First-principles data

crystal & space group & case & functional & remark & result \\
\hline
Ti$_{3}$SnO$_{8}$ & P2/m, #10 & - & DFT-r2SCAN & - & formation energy from the elements -2.94 eV/atom \\
TlLaMo$_{2}$O$_{8}$(123) slab & I-4, #82 & - & DFT-r2SCAN & perhaps lowered by a distortion & E$_{surf}$ 0.43 J m-2 \\
LaPtO$_{3}$ & Pbcm, #57 & - & DFT-r2SCAN & - & total magnetic moment per atom 0.00 μ_B/atom \\
ordered Hg$_{0.8}$Cd$_{0.2}$Se & I-4m2, #119 & - & DFT-HSE06 & - & calculated direct band gap 0.12 eV \\
La$_{4}$Pt$_{3}$Te & P6$_{3}$/mmc, #194 & - & DFT-r2SCAN & - & minimum swap energy ΔE$_{swap}$ over pairs of unlike atoms 1.84 eV \\
OsAsSe(100) slab & P2$_{1}$/c, #14 & - & DFT-r2SCAN & - & E$_{surf}$ 1.24 J m-2 \\
ordered CdTe$_{0.5}$Se$_{0.5}$ & P-4m2, #115 & - & r2SCAN+rVV10 & - & mean atomic volume 31.4 Å³/atom \\
Ti$_{5}$MoN$_{6}$ & C2/m, #12 & - & DFT-HSE06 & - & calculated electronic band gap 0.00 eV \\
Sc$_{2}$MoO$_{6}$ & P4$_{2}$/mnm, #136 & - & DD-r2SCANH with spin-orbit coupling & - & calculated electronic band gap 3.46 eV \\
Ga$_{5}$Pb(001) slab & Cmmm, #65 & - & DFT-r2SCAN & - & E$_{surf}$ 0.07 J m-2 \\
Ruddlesden–Popper Sr$_{4}$Ti$_{3}$O$_{10}$ & - & bismuth atom occupying a titanium lattice site (Bi$_{\mathrm{Ti}}$) & r2SCAN, against HSE06's band edges & - & E$_{C}$ − E$_{D}$ 0.76 eV; deepest defect level measured from the nearest band edge 0.76 eV \\
Hg2CdSeS2 & I-4m2 & - & r2SCAN+rVV10 & - & total magnetic moment per atom 0.00 μ_B/atom \\